Calculated properties

At the r²SCAN level, Gd-155 Mossbauer data on GdY₃(PO₄)₄ in Cm shows a Gd Mössbauer isomer shift with respect to a source in SmPd₃ of 0.58 mm/s, a signed quadrupole coupling constant (QCC) of Gd of -2.39 mm/s, a Gd-site V_zz of -5.43 ×10²¹ V/m² and a Gd quadrupolar asymmetry parameter η_Q of 0.29. At the r²SCAN level, Gd-155 Mossbauer data on GdCuAl₃ in I4mm shows a Gd Mössbauer isomer shift with respect to a source in SmPd₃ of 0.56 mm/s, a signed quadrupole coupling constant (QCC) of Gd of 3.44 mm/s, a Gd-site V_zz of 7.82 ×10²¹ V/m² and a Gd quadrupolar asymmetry parameter η_Q of 0.01. According to r2SCAN+rVV10, Gd-155 Mossbauer data on NaCl-type gadolinium monotelluride has a Gd Mössbauer isomer shift with respect to a source in SmPd₃ of 0.74 mm/s, a signed quadrupole coupling constant (QCC) of Gd of -0.32 mm/s, a Gd-site V_zz of -0.72 ×10²¹ V/m² and a Gd quadrupolar asymmetry parameter η_Q of 0.00. According to r²SCAN, Gd-155 Mossbauer data on GdYO₂Se in P3m1 has a Gd Mössbauer isomer shift with respect to a source in SmPd₃ of 0.51 mm/s, a signed quadrupole coupling constant (QCC) of Gd of -0.29 mm/s, a Gd-site V_zz of -0.65 ×10²¹ V/m² and a Gd quadrupolar asymmetry parameter η_Q of 0.01. According to r²SCAN, Gd-155 Mossbauer data on Gd₃CuSiS₇ in P6₃ has a Gd Mössbauer isomer shift with respect to a source in SmPd₃ of 0.62 mm/s, a signed quadrupole coupling constant (QCC) of Gd of -4.63 mm/s, a Gd-site V_zz of -10.5 ×10²¹ V/m² and a Gd quadrupolar asymmetry parameter η_Q of 0.84. According to r²SCAN, the 155Gd Mössbauer spectrum of GdMoO4Cl in C2/m has a Gd Mössbauer isomer shift with respect to a source in SmPd₃ of 0.59 mm/s, a signed quadrupole coupling constant (QCC) of Gd of 2.94 mm/s, a Gd-site V_zz of 6.67 ×10²¹ V/m² and a Gd quadrupolar asymmetry parameter η_Q of 0.45. At the r²SCAN level, Gd-155 Mossbauer data on GdUIr₂ in P2₁/m shows a Gd Mössbauer isomer shift with respect to a source in SmPd₃ of 0.19 mm/s, a signed quadrupole coupling constant (QCC) of Gd of -0.83 mm/s, a Gd-site V_zz of -1.89 ×10²¹ V/m² and a Gd quadrupolar asymmetry parameter η_Q of 0.28. According to r2SCAN+rVV10, Gd-155 Mossbauer data on Gd₄Po₃S₄ in C2/m has a Gd Mössbauer isomer shift with respect to a source in SmPd₃ of 0.54 mm/s, a signed quadrupole coupling constant (QCC) of Gd of 3.01 mm/s, a Gd-site V_zz of 6.84 ×10²¹ V/m² and a Gd quadrupolar asymmetry parameter η_Q of 0.58. At the r²SCAN level, Gd-155 Mossbauer data on Gd₃Mg₃CuIn₂ in P6̄2m shows a Gd Mössbauer isomer shift with respect to a source in SmPd₃ of 0.40 mm/s, a signed quadrupole coupling constant (QCC) of Gd of -3.90 mm/s and a Gd-site V_zz of -8.87 ×10²¹ V/m². According to r²SCAN, the 155Gd Mössbauer spectrum of GdPdCd in P-62m has a Gd Mössbauer isomer shift with respect to a source in SmPd₃ of 0.28 mm/s, a signed quadrupole coupling constant (QCC) of Gd of 0.85 mm/s, a Gd-site V_zz of 1.93 ×10²¹ V/m² and a Gd quadrupolar asymmetry parameter η_Q of 0.80. At the r²SCAN level, Gd-155 Mossbauer data on Gd₂MgRhO₆ in P2₁/c shows a Gd Mössbauer isomer shift with respect to a source in SmPd₃ of 0.53 mm/s, a signed quadrupole coupling constant (QCC) of Gd of -5.74 mm/s, a Gd-site V_zz of -13.0 ×10²¹ V/m² and a Gd quadrupolar asymmetry parameter η_Q of 0.24. At the r²SCAN level, the 155Gd Mössbauer spectrum of GdRu2B2 in Fddd shows a Gd Mössbauer isomer shift with respect to a source in SmPd₃ of 0.43 mm/s, a signed quadrupole coupling constant (QCC) of Gd of -3.96 mm/s, a Gd-site V_zz of -9.00 ×10²¹ V/m² and a Gd quadrupolar asymmetry parameter η_Q of 0.53.